Computed values

When tellurium pentoxide [P2₁, #4] is calculated with r2SCAN+rVV10, without spin-orbit coupling, over all directions, the mean electron mass is 1.08 m_e.
We ran HSE06 with spin-orbit coupling where it matters, over all directions on HgIn₂Te₂ [R-3m, #166] and found that its mean electron mass is 0.51 m_e.
We ran HSE06 with spin-orbit coupling where it matters, over all directions on La₃BiO₇ [Cmcm, #63] and found that its mean electron mass is 0.78 m_e.
When indium dichloride [Pnna, #52] is calculated with r²SCAN, the mean electron mass is 1.48 m_e.
When ZnSb₂F₈ [P2₁/c, #14] (carriers: electrons) is calculated with HSE06 with spin-orbit coupling where it matters, over all directions, the mean electron mass is 1.05 m_e.
When lead bismuth niobate [I4/mmm, #139] is calculated with r2SCAN, without spin-orbit coupling, over all directions, the mean electron mass is 0.48 m_e.
When orthorhombic yttrium monoaluminate is calculated with r2SCAN, without spin-orbit coupling, over all directions, the mean electron mass is 2.04 m_e.
We ran HSE06 with spin-orbit coupling where it matters, over all directions on Tl₂HgSnSe₄ [I-42m, #121] and found that its mean electron mass is 0.57 m_e.
When Mg3ZnS4 [P-43m] is calculated with r²SCAN, the mean electron mass is 0.27 m_e.
We ran HSE06 with spin-orbit coupling where it matters, over all directions on Ag3VO4 [C2/c] and found that its mean electron mass is 1.54 m_e.
When Ag2ZnSiS4 [Pc] is calculated with HSE06 with spin-orbit coupling where it matters, over all directions, the mean electron mass is 0.24 m_e.
When In₃AsTe₆ [P-1, #2] is calculated with HSE06 with spin-orbit coupling where it matters, over all directions, the mean electron mass is 0.37 m_e.
We ran r2SCAN+rVV10, without spin-orbit coupling, over all directions on BaPb₃Te₄ [Cmmm, #65] and found that its mean electron mass is 0.18 m_e.
We ran HSE06 with spin-orbit coupling where it matters, over all directions on SnF₃ [Fm-3m, #225] and found that its mean electron mass is 0.52 m_e.
We ran r2SCAN, without spin-orbit coupling, over all directions on ordered Ge₀.₂₅Si₀.₇₅O₂ [P3₂21, #154] and found that its mean electron mass is 0.56 m_e.
When NbSeSCl₂ [C2/m, #12] (carriers: electrons) is calculated with HSE06 with spin-orbit coupling where it matters, over all directions, the mean electron mass is 0.83 m_e.
When ordered InSe₀.₇₅S₀.₂₅ [R3m, #160] (carriers: electrons) is calculated with HSE06 without spin-orbit coupling, over all directions, the mean electron mass is 0.15 m_e.
We ran r2SCAN, over all directions on Ga2S5 [C2/c] and found that its mean electron mass is 0.56 m_e.
We ran r2SCAN+rVV10, without spin-orbit coupling, over all directions on Cs₂NaBiBr₆ [Fm-3m, #225] and found that its mean electron mass is 0.47 m_e.
When kesterite Ag2ZnGeS4 [I-4] is calculated with HSE06 with spin-orbit coupling where it matters, over all directions, the mean electron mass is 0.21 m_e.
When ZnAl₂SnP₄ [I-42m, #121] is calculated with HSE06 with spin-orbit coupling where it matters, over all directions, the mean electron mass is 0.57 m_e.
When K₂Nb₃Br₉ [C2/m, #12] is calculated with r²SCAN, the mean electron mass is 18.45 m_e.
When CdGaSbTe [R3m, #160] (carriers: electrons) is calculated with HSE06 with spin-orbit coupling where it matters, over all directions, the mean electron mass is 0.04 m_e.
When CuAl3Sb2Se2 [P-4m2] is calculated with HSE06 with spin-orbit coupling where it matters, over all directions, the mean electron mass is 0.18 m_e.